Calculated properties

1. an isolated pair of neutral Mn and Hg atoms, lowest electronic state found, spin-unrestricted: scalar-relativistic MP2 (remark: unlike r2SCAN's) net unpaired electron count at an internuclear distance of 0.8 Å 1, net unpaired electron count at an internuclear distance of 1.6 Å 7
2. reaction NiCp(NO)* → Ni(NO)* + (Cp)* on Ni/Si-terminated NiSi(111): harmonic transition-state theory on optB88-vdW//rev-vdW-DF2 (remark: the same calculation in rev-vdW-DF2 missed its lab check on barriers; DFT didn't follow the whole path) log10 of the forward rate constant in s⁻¹ at 200 °C 0.5, log10 of the forward rate constant in s⁻¹ at 300 °C 2.6, log10 of the forward rate constant in s⁻¹ at 400 °C 4.1, log10 of the reverse rate coefficient in s⁻¹ per surface site at 300 °C, for unit coverages of the reacting species -0.7, log10 of the probability of reaction per surface impingement from the gas at 300 °C 0.0
3. SiCl3OH adsorbed on the Si-terminated (112) surface of tetragonal WSi2: rev-vdW-DF2 (remark: this method missed its lab check on binding energies) G_ads (harmonic), 10 Pa, 200 °C 0.74 eV, G_ads (harmonic), 10 Pa, 300 °C 1.00 eV, G_ads (harmonic), 10 Pa, 400 °C 1.25 eV
4. pristine rhodium (111) substrate, surface Rh atom (bonded to 9 Rh, and to S of the adsorbate; 0.1 Å above the adsorbate-free surface's top heavy atom; one of 2 alike) beside intact adsorbed SO2, surface concentration Γ = 1.01 nm⁻²: RPBE ΔSCF on r2SCAN+rVV10 geometries Fermi-referenced Rh 3d5/2 XPS binding energy calibrated to a single measured peak 307.05 eV, Rh 3d5/2 BE shift from the substrate signal -0.17 eV
5. gaseous SeOCl, name: chlorooxoselenium: ωB97X-D3(BJ) Hirshfeld partial charge on selenium 0.39 e, Hirshfeld partial charge on oxygen -0.28 e, Hirshfeld partial charge on chlorine -0.11 e, Hirshfeld atomic spin population of selenium 0.54, Hirshfeld atomic spin population of oxygen 0.41, Hirshfeld atomic spin population of chlorine 0.06
6. electron-attachment-induced dissociation of gaseous MnI into I⁻ and a neutral manganese atom: B2GP-PLYP-D3(BJ)//ωB97X-D3(BJ) (remark: not checked against measurements) 0 K thermochemical threshold energy -0.73 eV
7. w-aluminum nitride, complex formed by oxygen substituting for nitrogen and silicon substituting for aluminum, ground-state configuration in each charge state: DD-r2SCAN (remark: not checked against measurements) defect relaxation volume for q = 0 2.3 Å3, slope of the defect formation energy versus biaxial strain in the (001) plane (tensile positive) for charge state 0 -51 meV/%, dE_f/dε for uniaxial stress ∥ [100] (ε > 0 in tension, q = 0, min. over orientations) -50 meV/%, maximum ∂E_form/∂ε over orientations, uniaxial tension along [100] with lateral relaxation, charge state 0 46 meV/%
8. cubic V8C7 in P4_332, cubic: optB88-vdW//rev-vdW-DF2 (remark: not checked against measurements) formation energy from the elements -0.60 eV/atom